First-principles data

Within PBEsol, tetragonal As1 Mg1 Na1 O4 [#82] (at 20 GPa) is found to have a lowest optical phonon at the zone centre (negative if imaginary) of 204.6 cm⁻¹.
Within LDA, CdZnSi2P4 [I-4] is found to have a volume of 19 Å³ per atom.
Within r²SCAN, MgCdSSe [P3m1] (+2% biaxial strain in the (0001) plane) is found to have a strain normal to the (0001) plane of -1.881 %.
Within r2SCAN+D4, tetragonal Ag1 Al1 O2 [#122] is found to have an energy of formation of -2.2 eV per atom.
tetragonal Ge2 Ir1 Ni1 Pd2 [#115] was studied in PBEsol, where its energy of formation equals -0.4 eV per atom.
triclinic Cd1 Hg5 S2 Se4 [#1] (+1% biaxial strain in the (001) plane) was studied in r2SCAN+D3(BJ), where its volume equals 28 Å³ per atom.
Within PBEsol, cubic La3 Y1 [#221] is found to have an energy of formation of 0.0 eV per atom.
Within r²SCAN, trigonal Al1 As1 In1 P1 [#156] is found to have a lattice constant a of 4.085 Å, a lattice constant c of 6.713 Å, a density of 4.240 g/cm³, a mean distance to the nearest neighbour of 2.438 Å, a shortest distance from Al to its first shell of neighbours of 2.367 Å and a longest distance from Al to its first shell of neighbours of 2.486 Å.
Within PBEsol, cubic Co3 Ni1 Si8 [#221] (+3% biaxial strain in the (110) plane) is found to have a resistivity at 300 K of 12 μΩ cm.
cubic Ca1 Cs2 F6 Mg1 [#225] was studied in r2SCAN+D3(BJ), where its mean electron mass equals 0.44 electron masses.
Within LDA, WC-type ZrTe (+1.5% uniaxial strain along [11-20]) is found to have a calculated band gap of 0.0 eV.
cubic Ca3 F8 Pb1 [#221] (+1.6% biaxial strain in the (001) plane, other dimensions held) was studied in r²SCAN, where its static permittivity equals 11.
Within r2SCAN+D3(BJ)-ATM, tetragonal Cl5 Ga1 K2 [#107] is found to have an energy of formation of -1.8 eV per atom.
orthorhombic Bi1 Cd1 In1 Mg1 [#47] (-0.8% uniaxial strain along [001]) was studied in r²SCAN, where its lattice constant a equals 4.343 Å, its lattice constant b equals 4.457 Å, its lattice constant c equals 5.240 Å, its density equals 7.538 g/cm³, its mean distance to the nearest neighbour equals 3.112 Å and its shortest distance from Cd to its first shell of neighbours equals 3.112 Å.
tetragonal Al2 Sn1 Te1 [#122] was studied in r2SCAN+D3(BJ), where its mean electron mass equals 0.33 electron masses.
Within LDA+SOC, Mg6LaHf [P4/mmm] is found to have a density of states within about 0.2 eV of the Fermi level of 0.548 states/eV per atom.
Within PET-OMat-S (machine-learned potential), tetragonal Al3 Mo1 Y4 [#139] is found to have an energy of formation of -0.2 eV per atom.
hexagonal N2 Te1 Zr2 [#194] (-2% biaxial strain in the (0001) plane) was studied in MS-PBEl, where its calculated band gap equals 0.0 eV.
CsK2As [Fm-3m] (on the lattice of CsK2Sb) was studied in HSE06, where its calculated smallest direct gap equals 0.958 eV.
Within HSE06, tetragonal As1 B2 P1 [#122] is found to have a calculated smallest direct gap of 2.089 eV.
Within r2SCAN+rVV10, L12 Ni3Co (+0.8% biaxial strain in the (001) plane) is found to have a calculated band gap of 0.0 eV.
Zn2Cd3In2S8 [F222] was studied in HSE06, where its calculated band gap equals 2.2 eV.
wurtzite MgTe [#186] (+3% shear strain between [11-20] and [0001]) was studied in r²SCAN, where its calculated smallest direct gap equals 3.088 eV. Experimentally, unstrained MgTe (β, wurtzite, P63mc) has a band gap of 3.49 eV (direct).
Within B3LYP, orthorhombic Pt1 Rb2 Se2 [#71] (remark: without LO-TO splitting) is found to have a top optical phonon of 204 cm⁻¹.